Calculated properties

According to PBE, TlHo (Pm-3m) has a crystallographic density D_x of 11.32 g/cm^3, an energy above the convex hull of competing phases of -17 meV atom⁻¹ and an electronic DOS g(E_F) of 0.83 per eV per atom.
According to r2SCAN+rVV10, Tl2MgSnSe4 (P42/mcm) has an average volume per atom of 28.2 Å³ per atom.
According to r2SCAN+rVV10, CsFeSnS3 (Fmm2) has a highest magnetic moment on any atom of 3.30 μB, a saturation magnetization of 0.00 T and an energy of the lowest non-ferromagnetic order relative to the ferromagnetic state of -398 meV per magnetic atom.
Experimentally, MnAs (NiAs type, P63/mmc) has an ordered moment of 2.7 μB (powder, for Mn, 293 K, magnetic form factor extrapolated to zero scattering vector, neutron diffraction). Experimentally, MnAs (hexagonal, P63/mmc) has a saturation magnetisation of 0.842 T. At the r2SCAN level, MnAs (P63/mmc) shows a highest magnetic moment on any atom of 3.95 μB, a saturation magnetization of 1.09 T, an absolute value of the spin polarization at E_F of 95 % and an energy of the lowest non-ferromagnetic order relative to the ferromagnetic state of 45 meV per magnetic atom.
At the r2SCAN+U level, FeSm₂SbO₇ (Imma) (remark: 4f moments left out) shows a magnetization M of 0.00 μB/atom.
According to r2SCAN+rVV10, CsSiI3 (R3m) has an average volume per atom of 40.7 Å³ per atom.
According to r2SCAN, Ta2NiRu (Fm-3m) has a calculated energy band gap of 0.00 eV.
At the r2SCAN level, ZrH (Fm-3m) (no spin) shows a crystallographic density D_x of 5.85 g/cm^3, an E_coh of 4.45 eV per atom and an electronic DOS g(E_F) of 0.749 per eV per atom.